Calculated properties

Formula & Space group & Case & Theory & Remark & Ionization potential [eV] \\
\hline
Zn$_{2}$Pb$_{3}$S$_{2}$Te$_{3}$ & Cm & (010) slab, 6.1 Å slab & r2SCAN+rVV10 & - & 5.16 \\
Zn$_{5}$MgO$_{6}$ & C2/m & (100) slab, 6.4 Å slab & HISS & - & 6.24 \\
titanium monosulfide & I4$_{1}$md & (110) slab, 11.3 Å slab & DFT-PBEsol & - & 3.24 \\
ordered In$_{0.5}$Al$_{0.5}$S & C2 & (100) slab, 10.0 Å slab & DFT-r2SCAN & - & 4.87 \\
Ga$_{2}$InP$_{3}$ & C2/m & (100) slab, 17.9 Å slab & r2SCAN+D3(BJ) & - & 4.79 \\
NaICl$_{2}$ & P6$_{3}$/mmc & (11$\bar{2}$0) slab, 10.9 Å slab & DFT-r2SCAN & - & 6.04 \\
AcPtI & - & Br substituting for I in a sheet, 25% Br & DFT-HSE06 & doubtful & 4.90 \\
Sc$_{3}$NO$_{3}$ & P2$_{1}$/m & (010) slab, 7.8 Å slab & DFT-PBEsol & - & 4.48 \\